DFT results

With DFT-HSE06, we obtain for a (010) slab of orthorhombic GaZn5Ca6 (Cmmm) (7.6 Å film) an E_vac − EF of 3.07 eV.

With PET-OMat-S (machine-learned potential), we obtain for CoRhNi2Cu3 (P21/m) a volume per atom of 11.8 Å³ per atom.